the gas-phase reaction SnCl2(thf) → SnCl2 + THF, thf: tetrahydrofuran; PBE0-D3(BJ); length of the Sn-O bond to the dissociating ligand before dissociation: 2.333 Å; Σ(Wiberg-Mayer bond orders) to the leaving ligand: 0.31; relaxed stretching force constant of the bond being broken: 60 N/m; QTAIM charge of the leaving ligand in the reactant: 0.05 e; vertical electronic dissociation energy (unrelaxed fragments): 92 kJ/mol